Ru₂Al₃ intermetallic (No. 139) by LDA → near-Fermi-level density of states (DOS, window half-width ≈ 0.4 eV) 0.345 states/eV per atom
GePd₃Si₂Y₃ (No. 189) by GGA-PBEsol → calculated band-gap energy 0.0 eV
Cd₄HgSe₂Te₃(010) surface (No. 160), film 9.0 angstroms in thickness by HSEsol → calculated band-gap energy 1.9 eV
lanthanum indium antimonide (La₆In₂Sb), film with its surfaces parallel to the (101̄0) planes, thickness ≈ 8 Å, indices referred to the ordered cell, Al substituted for the outermost In by r²SCAN → E_vac − E_F 3.0 eV
palladium tin phosphide (Pd₇SnP₂) (No. 69) by r2SCAN+D3(BJ) → near-Fermi-level density of states (DOS, window half-width ≈ 0.2 eV) 0.438 states/eV per atom
CaMgLa₂ intermetallic (No. 123), Ca-site Ta, site fraction 1/8 by rMS-RPBEl (remark: doubtful: it includes the strain energy of another functional's geometry) → ΔE_sub 2.5 eV
CFe₂Sc₂Sn₂(010) surface (No. 12), film 6.7 angstroms in thickness by HSE06 → calculated band-gap energy 0.0 eV
AuAg₅ intermetallic (No. 123), (110) surface, film 8.1 angstroms in thickness by EAM (force field) → surface energy γ 1.0 J/m^2
AgBSe₂, film with its surfaces parallel to the (110) planes, thickness ≈ 8 Å, indices referred to the ordered cell, S substituted for the outermost Se by GGA-PBEsol → mean nearest-neighbour (NN) spacing 2.094 Å, thickness t measured between outermost atomic centres 7.058 Å, first-neighbor distance from a substitutional site to the film's host atoms 1.778 Å
scandium zirconium oxide (Sc₂ZrO) (No. 65), (100) surface, film 4.8 angstroms in thickness by MACE-MPA-0 (machine-learned potential) → surface energy γ 1.1 J/m^2
Ir₂CoAl₄ intermetallic (No. 166) by HISS+SOC → calculated band-gap energy 0.0 eV
Ge₅Si₃ (No. 6) by GW (G₀W₀@HSE06) → calculated largest E_g near the Fermi energy 0.857 eV, calculated electronic gap between occupied and empty levels 0.857 eV
barium silver tin germanide (Ba₂Ag₄Sn₃Ge) (No. 115), neutral interstitial Ge, 30-atom supercell by HSE03 → near-Fermi-level density of states (DOS, window half-width ≈ 0.4 eV) 0.389 states/eV per atom
wurtzite-stannite Cu₂S₄SnZn, S-site Bi (site 3 of 3), site fraction 1/16 by r2SCAN50 → calculated largest E_g near the Fermi energy 2.999 eV, calculated electronic gap between occupied and empty levels 2.999 eV, M_tot per cell 1 μB, largest on-site spin moment 0.280 μB
tantalum tungsten vanadium carbide (Ta₂WV₃C₆) (No. 2), vanadium-site Cr (site 2 of 2), site fraction 1/6 by r²SCAN (remark: doubtful) → ΔE_sub 1.1 eV
gallium iron nitride (Ga₃FeN₄) (No. 215) by r²SCAN (remark: not the ground state; doubtful: two programs disagree under PBEsol) → calculated band-gap energy 1.0 eV